First-principles data

rev-vdW-DF2 on r²SCAN+rVV10 geometries gives the reaction Si-O + H2 → Si-H + H-O of one molecule with one Si-O bond in amorphous SiO2 network (at one 1.62 Å bond picked for a low transition state, with the attacked Si bonded to 4 O, and the leaving O to 2 Si at an angle of 132° to the bond) (remark: not checked against measurements; a learned potential made the glass) an energy of the molecule beside the bond before it reacts (relative to the free gas and the empty glass) of -0.09 eV.

r²SCAN on r²SCAN+rVV10 geometries gives the reaction Si-Si + H2 → Si-H + H-Si of one molecule with one Si-Si bond in hydrogenated amorphous silicon, with 10% H (modelled as H12Si108) (at one 2.33 Å bond picked as typical, with the attacked Si bonded to 4 Si, and the leaving Si to 4 Si at angles of 89°, 111° and 134° to the bond) (remark: not checked against measurements; a learned potential made the glass; some cells of the glass have a lower form) an energy of the molecule beside the bond before it reacts (relative to the free gas and the empty glass) of -0.03 eV.

PBE0-D3(BJ) on r²SCAN+rVV10 geometries predicts that the reaction Hf-O + HF → Hf-F + H-O of one molecule with one Hf-O bond in amorphous Hf2Si2O5N2 network (at one 2.04 Å bond picked for a low transition state, with the attacked Hf bonded to 2 N and 3 O, and the leaving O to 3 Hf at angles of 100° and 143° to the bond) (remark: not checked against measurements; a learned potential made the glass; the search is unsure in glasses with a metal) has an energy of the molecule beside the bond before it reacts (relative to the free gas and the empty glass) of -0.75 eV.

PBE0-D3(BJ) on r²SCAN+rVV10 geometries gives the reaction Si-OH + H2O → Si-OH + H2O of one molecule with one Si-OH bond in amorphous SiO2 with one OH group per six Si atoms (Si36O75H6 model) (at one 1.62 Å bond picked for a low product, with the attacked Si bonded to 4 O, and the leaving O to 1 H and 1 Si at an angle of 116° to the bond) (remark: not checked against measurements; the glass is a bond-switching model) an energy of the molecule beside the bond before it reacts (relative to the free gas and the empty glass) of 0.03 eV.

r²SCAN+rVV10 gives the reaction Si-O + HF → Si-F + H-O of one molecule with one Si-O bond in amorphous MgSiO3 network (at one 1.62 Å bond picked as typical, with the attacked Si bonded to 4 O, and the leaving O to 1 Si and 2 Mg at angles of 98° and 130° to the bond) (remark: not checked against measurements; a learned potential made the glass; other bonds change too; the search is unsure in glasses with a metal) an energy of the molecule beside the bond before it reacts (relative to the free gas and the empty glass) of -1.20 eV.

r²SCAN+rVV10 gives the reaction Si-O + H2O → Si-OH + H-O of one molecule with one Si-O bond in amorphous ZrSiO4 network (at one 1.67 Å bond picked as typical, with the attacked Si bonded to 4 O, and the leaving O to 1 Si and 2 Zr at angles of 126° and 129° to the bond) (remark: not checked against measurements; a learned potential made the glass; other bonds change too; the search is unsure in glasses with a metal) an energy of the molecule beside the bond before it reacts (relative to the free gas and the empty glass) of -1.15 eV.

r²SCAN+rVV10 gives the reaction Si-CH3 + H2 → Si-H + CH4 of one molecule with one Si-CH3 bond in Si30C10O55H30 model of organosilicate glass (SiCOH) with a methyl-to-silicon ratio of 1:3 (at one 1.83 Å bond picked for a low product, with the attacked Si bonded to 3 O and 1 C, and the leaving C to 3 H and 1 Si at angles of 110°, 111° and 112° to the bond) (remark: not checked against measurements; the glass is a bond-switching model) an energy of the molecule beside the bond before it reacts (relative to the free gas and the empty glass) of 0.22 eV.

r²SCAN on r²SCAN+rVV10 geometries predicts that the reaction Hf-O + H2 → Hf-H + H-O of one molecule with one Hf-O bond in amorphous HfSiO4 network (at one 2.1 Å bond picked for a low transition state, with the attacked Hf bonded to 5 O, and the leaving O to 3 Hf at angles of 97° and 108° to the bond) (remark: not checked against measurements; a learned potential made the glass; the search is unsure in glasses with a metal) has an energy of the molecule beside the bond before it reacts (relative to the free gas and the empty glass) of 0.05 eV.